optB88-vdW//rev-vdW-DF2 predicts that the reaction Al(CH3CH(CH2)CH3)(EtCp)* → Al(EtCp)* + CH3CH(CH2)CH3* on Al-terminated NiAl(100) (remark: this method puts whole depositions too far uphill; an adsorbate's ring lies on the surface, and has nearly left its metal) has a ΔrE for separately adsorbed species of -0.31 eV. TASK gives the oxygen vacancy with an added nitrogen atom near the interface of SiO₂ deposited on the polar faces of Al₀.₂₅Ga₀.₇₅N (1.0 Å into the amorphous SiO2 from interface 1, the metal face, (0001), of Al0.25Ga0.75N against SiO2) (remark: one site in one model; one charge is only metastable; the same calculation in HSE06 missed its lab check) a thermodynamic charge transition level ε(+3/+2) referenced to the Al₀.₂₅Ga₀.₇₅N valence band maximum of -0.70 eV. r2SCAN gives a free-standing 2.94 nm thick (11-20) film of TaN (space group P-6m2) (20 atomic layers) (remark: this method missed its lab check on elements' work functions; magnetic here, unlike the bulk, perhaps spuriously) a WF of 4.28 eV. r2SCAN gives an O atom (bonded to 4 In; to 3 In without the defect; 3.16 Å from the defect) at interstitial H (charge -1; as a hydroxyl; nearest metals Ga at 2.4 Å, In at 2.5 Å, In at 2.6 Å, In at 2.6 Å and In at 2.9 Å) in amorphous oxide of In and Ga in the atomic ratio 2:1 (remark: such values missed their lab check; a learned potential made the glass; it may ionize in a larger cell; metals trap two of the electrons, and in HSE06 such forms are almost never as stable as charge +1) an oxygen-17 quadrupolar coupling C_Q of -2.51 MHz and an EFG tensor asymmetry of 0.20. HSE06 on r2SCAN geometries predicts that an O atom (bonded to 4 Zn; 3.09 Å from the defect) at an O vacancy with one H 3.7 Å away (charge -1; as H on metal; the missing O was bonded to 4 Zn; the metals nearest to the vacant site are Zn at 1.3 Å, Zn at 1.7 Å, Zn at 1.7 Å, Zn at 2.8 Å and In at 3.3 Å) in amorphous oxide of In and Zn in the atomic ratio 1:3 (remark: such values missed their lab check; a learned potential made the glass; it may ionize in a larger cell; metals trap two of the electrons, and in HSE06 such forms are almost never as stable as charge +1; includes a lasting rearrangement of the glass) has an oxygen-17 quadrupolar coupling C_Q of 2.13 MHz. r2SCAN+rVV10 gives the reaction Ti(NMe2)3* → Ti(NMe2)2* + NMe2* (further dissociation; following Ti(NMe2)4 → Ti(NMe2)3* + NMe2*; the grafted Ti is bonded to three N of the surface) on bare β-Si3N4(0001) (1.50 nm² cell) (remark: the saddle may be that of another motion) a change in the supercell dipole moment along the outward surface normal from the pre-reaction surface to the TS of 0.08 e Å. r2SCAN+rVV10//rev-vdW-DF2 gives the elementary step ZrBr₄(ads) + H(ads) → ZrBr₃(ads) + HBr(ads) on Si-terminated ZrSi₂(021) with axes c < a < b (remark: this method puts whole depositions too far uphill) a ΔrE for separately adsorbed species of 1.28 eV. r2SCAN gives the Se–vacancy pair moving on the P sublattice in cubic gallium monophosphide (path: the lowest for long-range travel, charge -2) (remark: a rival form or path lies close; it may have changed its form; not checked against measurements) a migration energy at -2% biaxial strain in the (001) plane for the most favorable orientation of 3.046 eV. RPBE predicts that a Nb monomer on Ni(100) has an energy change upon incorporation by exchange with a surface atom of -0.774 eV. optB88-vdW//rev-vdW-DF2 gives the surface reaction CH₂CCHC_ads → CH₂C_ads + CHC_ads on Ir(111) with an O precoverage of 3.9 × 10¹⁴ atoms/cm² (1.03 nm² cell) (remark: not checked against measurements) a ΔrE for separately adsorbed species of 0.57 eV. RPBE//r2SCAN+rVV10 gives Ge(110):H with one H on every top-layer Ge atom, after uptake of 0.7 HF per nm² (1.36 nm² cell) (remark: a rebuilt layer, which a real surface needn't reach; r2SCAN+rVV10 missed its lab check on level shifts) a vacuum level shift relative to the unmodified surface, referenced to the electrostatic potential deep in the slab of 0.41 eV. HSE06+D3(BJ)//r2SCAN+rVV10 gives an isolated Ag atom on a MoS₂ monolayer under 3% in-plane biaxial tensile strain (remark: the same calculation in r2SCAN+rVV10 missed its lab check on metal adatoms) an adsorption energy referenced to the isolated gas-phase atom (negative if bound) of -1.038 eV. transition-state theory on HSE06-D3(BJ)//r2SCAN+rVV10 predicts that the reaction O-H* + HfCl4 → O-HfCl3* + HCl (first ligand exchange) on α-Al₂O₃(0001), chlorinated, with terminal Cl and bridging OH coverages of 5.1 and 5.1 nm⁻² (1.37 nm² cell) (remark: r2SCAN+rVV10 missed its lab check on barriers) has a base-10 logarithm of the forward reaction rate constant (s⁻¹) from the adsorbed complex at 300 °C of -3.5 and a base-10 logarithm of the forward reaction rate constant (s⁻¹) from the adsorbed complex at 400 °C of -1.2. r2SCAN gives an In atom (bonded to 6 O; 2.79 Å from the defect) at interstitial H (charge +1; as a hydroxyl; nearest metals Zn at 2.2 Å, Zn at 2.5 Å, In at 2.6 Å, In at 2.6 Å and In at 2.8 Å) in amorphous oxide of In and Zn in the atomic ratio 1:2 (remark: such values missed their lab check, which had only other elements; a learned potential made the glass; the sign means little, as η is near 1) a ¹¹⁵In nuclear quadrupole coupling constant (C_Q) of 163 MHz and an EFG tensor asymmetry of 0.96. RPBE ΔSCF on r2SCAN+rVV10 geometries gives an O atom (in OH; bonded to H, and to 3 Co of the surface) of the adsorbed product of the step H2O → OH* + H* (H2O dissociates at a bond to H) on bare Co(0001) surface (coverage 1.19 per nm²) (remark: the product may have lower forms) an EB(O 1s) (EF = 0, calibrated to one experimental line) of 531.57 eV. r2SCAN gives Mg incorporated on the Si sublattice next to B incorporated on the Si sublattice (Mg_Si–B_Si) in 4H-carborundum (4H polytype, charge -2, C1 symmetry, local vibrational mode: the highest of 3, mostly of atoms other than the defect's B, in a phonon gap) (remark: its lab check passed, but had no case like this) a ν_harm of 702 cm⁻¹ and a harmonic vibrational frequency with the defect's ¹¹B replaced by ¹⁰B of 704 cm⁻¹. PBEsol ΔSCF on r2SCAN geometries predicts that Zr incorporated on the Y sublattice next to Hf incorporated on the Y sublattice (Zr_Y–Hf_Y) in cubic yttrium sesquioxide (space group Ia3̄, No. 206) (charge 0, on the Y site with 6 O at 2.25 to 2.33 Å, atom: Zr with 5 O at 2.09 to 2.36 Å, part of the defect) (remark: such values missed their lab check, which had only other elements) has a Zr 3d core-level binding energy shift relative to substitutional Zr on the Y site in charge state +1 of -1.63 eV. r2SCAN gives an extra Nb atom in amorphous Si3N4 (charge +3, Fermi level at mid-gap, mean over cells' lowest sites) (remark: not checked against measurements; a learned potential made the glass; the guest binds to a flaw of the glass in some cells) an E_sol (ref. bulk Nb) of 3.17 eV and an E_sol vs. isolated Nb atom of -3.25 eV. r2SCAN ΔSCF on HSE06 geometries gives a C atom (bonded to 1 P at 1.92 Å and 3 Si at 1.92 to 1.95 Å; bonded to the added P; 1.2 Å into the 4H-SiC from the interface at the Si face (0001) of 4H-SiC) at a Si dangling bond (backed by three C) with P in place of the Si (charge 0; 0.5 Å into the 4H-SiC from the interface at the Si face (0001) of 4H-SiC) in a stack of polar-face SiO₂/4H-SiC interface model 3 (remark: atoms' shifts narrowly missed their lab check; one small model of the interface) a XPS binding-energy shift of C 1s from the same atom's defect-free value of 0.31 eV. r2SCAN predicts that Ti interstitial in a-Al₃O₃N (charge +1, mean over cells' lowest sites) (remark: a learned potential made the glass; charge or spin leaves the guest in some cells) has a net Bader charge of Ti of 1.19 e and a spin moment of the whole cell (N↑ − N↓) of 2 Bohr magnetons. LAK on r2SCAN geometries predicts that an O atom (bonded to 2 In and 1 Ga; 3.81 Å from the defect) at an O vacancy with one H 2.3 Å away (charge +1; as H on metal; the missing O was bonded to 1 In, 1 Ga and 1 Zn; the metals nearest to the vacant site are In at 2.1 Å, Zn at 2.4 Å, Ga at 3.3 Å, In at 3.5 Å and Zn at 3.7 Å) in amorphous InGaZnO₄ with a low mass density of 5.24 g cm⁻³ (remark: such values missed their lab check; a learned potential made the glass; includes a lasting rearrangement of the glass) has an oxygen-17 quadrupolar coupling C_Q of 4.14 MHz. r2SCAN+rVV10//rev-vdW-DF2 predicts that the reaction Ti(N(CH3)2)Cp(NH)* + H* → TiCp(NH)* + HN(CH3)2* on N/Ti-terminated TiN(100) (remark: this method puts whole depositions too far uphill) has a ΔrE for separately adsorbed species of 0.75 eV. DD-r2SCAN gives a Zn substitutional next to a Pt substitutional (Zn_Si–Pt_Si) in elemental silicon-I (in its lowest form at each charge) a minimum principal component of the elastic dipole tensor for q = 0 (positive = expansive) of -4.4 eV, a P2 (q = 0), elastic dipole tensor eigenvalue with P1 ≤ P2 ≤ P3 (positive for expansion) of 0.4 eV and a maximum eigenvalue of the elastic dipole tensor Pij for q = 0 (positive = expansive) of 0.4 eV. r2SCAN+rVV10 on rev-vdW-DF2 geometries predicts that an ordered monolayer of the thiol C6HF5S (R-SH → RS* + H*, R = pentafluorophenyl, H* on a surface anion) on uncoated rutile-phase TiO₂(110) (remark: not checked against measurements; sensitive to the slab's thickness; a small difference, which magnifies errors; at one density or more, not every molecule is bonded to the surface; at one density or more, protons moved, so the layer isn't quite the equation's product) has a differential reaction energy per molecule from 2.61 to 3.49 molecules/nm² (negative = favorable) of -0.9 eV.